First-principles data

When yttrium-site calcium adjacent to an oxygen monovacancy (Ca_Y–V_O) in cubic O3Y2 [Ia-3] (charge 0, spin 1/2, on the Y site with 6 O at a mean 2.28 Å, about C1 symmetry, nucleus: Ca with 5 O at 2.27 to 2.36 Å, part of the defect, 4.22 Å from the atom with the most spin) is calculated with DD-PBE0 on HSE06 geometries, the quadrupole coupling eQVzz/h of ⁴³Ca is -4.70 MHz and the net spin on the atom (in its Voronoi cell) is 0.140 electrons.